DFT results

formula, symmetry, system, method, remark, result
amorphous TiO2 with 4.1 OH/nm², -, "reaction [C6H6N]* + HfCl4 → Cl* + [C6H6N]HfCl3* at a full inhibitor layer of aniline (bound by aniline + OH* → C6H6N* + H2O; 2.7 per nm²), surface cell area 1.46 nm², p = 10 Pa", transition-state theory on r2SCAN+rVV10, "not checked against measurements; from a constrained structure, not a true saddle; one patch of a glass that a learned potential made; the top lies beyond the product, and no barrier on the way was located; with estimated vibrations", log10(ν / s⁻¹) of the reaction out of the adsorbed state at 250 °C 13.1
gas-phase reaction Zn(iPr)2 → Zn(iPr) + iPr, -, -, CCSD(T)//PBE0-D3(BJ), the same calculation in ωB97M-V missed its lab check, bond dissociation enthalpy (BDE) at 298 K 268.3 kJ/mol
atomic F on the Si-terminated C54-TiSi2(111) surface, -, "axes a < b < c, 1.5 F atoms/nm², most stable site", rev-vdW-DF2, the clean surface is partly reconstructed, height of F relative to the top atomic plane of the clean surface 1.84 Å; d_min(F–Si) 1.65 Å; q_Bader(F) -0.85 e
interstitial Zn atom in fluorinated silicate glass (SiOF) containing 7% F, -, "q = 0, ensemble mean over amorphous models, lowest-energy site in each", PBEsol on r2SCAN geometries, not checked against measurements; the glass is a bond-switching model, solution energy with respect to elemental bulk Zn 1.56 eV; dissolution energy with respect to a free Zn atom -0.02 eV
amorphous Al2O3 with 7.2 OH per nm², -, "reaction WOCl4 → WOCl3* + Cl* (with one of the surface's O pulled off it and onto the W in the product's settled form), 1.11 nm² cell", r2SCAN+rVV10, this method missed its lab check on barriers; a higher saddle may lie on the way; includes a surface proton's move; one patch of a glass that a learned potential made; other bonds change too; the slab has a lower form, activation energy from the adsorbed state 0.62 eV
gaseous TiF, -, name: titanium monofluoride, B2GP-PLYP-D3(BJ)//ωB97X-D3(BJ), not checked against measurements, adiabatic ionisation energy 6.89 eV; vertical first electron affinity 0.88 eV; adiabatic electron affinity 0.91 eV; anion vertical electron detachment energy (VEDE) 0.93 eV
MoO(CH2CHCHCH2)* fragmentation step giving MoO* + CH2CHCHCH2* on an Mo(110) slab, -, -, harmonic transition-state theory on optB88-vdW//rev-vdW-DF2, the same calculation in rev-vdW-DF2 missed its lab check on barriers, base-10 logarithm of the per-site reverse rate constant in s⁻¹ at 300 °C and unit coverages 8.7
diamond cubic Si, Fd-3m, "Pt on Si's site next to interstitial H, charge 0, spin 1/2, about Cs symmetry, nucleus: H with 1 Pt at 1.62 Å, part of the defect, 1.62 Å from the atom with the most spin", DD-PBE0 on HSE06 geometries, -, A_iso(¹H) -8.64 MHz; electron–nuclear dipolar coupling A_dip of ¹H (A∥ = A_iso + 2A_dip) -1.83 MHz; atomic spin population (Voronoi partitioning) 0.014 electrons
amorphous AlN, -, "one H2O molecule, at one cell's lowest site, centred 1.77 Å from the nearest atom of the undisturbed glass, closest contact H to N 1.47 Å", r2SCAN on r2SCAN+rVV10 geometries, "not checked against measurements; a learned potential made the glass; bonds of the glass change; for the intact gas, which may also react with the glass", "E_sol (vs. free gas, < 0 if bound) 1.85 eV"
amorphous InGaZnO_x (In/Ga/Zn molar ratio 2/2/1), -, "O atom (bonded to 3 In; 3.00 Å from the defect) (the higher in coupling of 2 such) at interstitial H (charge -1; as H on metal; nearest metals In at 1.8 Å, Ga at 2.7 Å, In at 2.9 Å, Ga at 3.3 Å and Ga at 3.7 Å)", DFT-r2SCAN, such values missed their lab check; a learned potential made the glass; usually not the lowest form at this charge; includes a lasting rearrangement of the glass, C_Q (e²qQ/h) of ¹⁷O 5.76 MHz; asymmetry parameter η of the electric field gradient tensor 0.79
"clean NiSi(010) (Pnma setting, b the shortest axis)", -, "surface Si atom (bonded to 4 Ni, and to S of the adsorbate; level with the adsorbate-free surface's top heavy atom) beside reacted MeSH (split into CH3S (on Si) and H (on Si)), areal coverage of 0.89 per square nanometer", r2SCAN+rVV10, "the thin slab distorts; the surface is metastable, as it has a lower form; other products may be lower", shortest Si-Ni bond distance 2.27 Å; longest Si-Ni bond distance 2.35 Å; bond length between surface Si and adsorbate S 2.33 Å
gaseous CH3C(O)CHO, -, partial pressure 10 Pa in 100 Pa of N2, unimolecular rate theory on ωB97M-V//PBE0-D3(BJ), this method missed its lab check on main-group rates; faster routes may be missing, "log10 of the upper limit to the total single-step unimolecular decomposition rate in s⁻¹ at 100 °C -23.1; log10 of the upper limit to the total single-step unimolecular decomposition rate in s⁻¹ at 200 °C -14.5; log10 of the upper limit to the total single-step unimolecular decomposition rate in s⁻¹ at 300 °C -9.1; log10 of the upper limit to the total single-step unimolecular decomposition rate in s⁻¹ at 400 °C -5.5; lower bound on decomposition temperature T_dec, defined by a total one-step unimolecular rate of 0.01 s⁻¹ 540 °C"
amorphous InGaZnO4 (cooled at 3 K/ps), -, "O atom (bonded to 2 In and 2 Zn; 3.95 Å from the defect) at interstitial H (charge -1; as a hydroxyl; nearest metals Ga at 2.4 Å, In at 2.5 Å, In at 2.8 Å, In at 3.2 Å and Zn at 3.3 Å)", LAK on r2SCAN geometries, "such values missed their lab check; a learned potential made the glass; it may ionize in a larger cell; metals trap two of the electrons, and in HSE06 such forms are almost never as stable as charge +1; includes a lasting rearrangement of the glass", C_Q (e²qQ/h) of ¹⁷O 1.14 MHz
bare Ru(0001), -, "ordered monolayer of the phosphonic acid C4H11O3P (R-PO(OH)2 → RPO3* + H2, R = butyl), 3.97 molecules per nm², 1 per cell", rev-vdW-DF2, -, "number of gauche dihedrals in the tail chains 0 per cell; average number of bonds between adsorbate and surface, Nb 3 per molecule; average length of the bonds between the molecule's oxygen and surface ruthenium 2.05 Å"
gaseous GeF(dmamp)⁺, -, "doublet, cation of: (1-dimethylamino-2-methyl-2-propoxo)fluorogermanium", ωB97X-D3(BJ), -, ZPVE 5.597 eV
"Si–Fe pair (neutral atoms, isolated)", -, lowest unrestricted SCF solution located, scalar-relativistic r2SCAN, -, S² expectation value at an internuclear distance of 1.1 Å 0.00; S² expectation value at an internuclear distance of 1.2 Å 2.02; S² expectation value at an internuclear distance of 1.3 Å 2.03; S² expectation value at an internuclear distance of 1.4 Å 2.04; S² expectation value at an internuclear distance of 1.5 Å 2.07; S² expectation value at an internuclear distance of 1.6 Å 2.16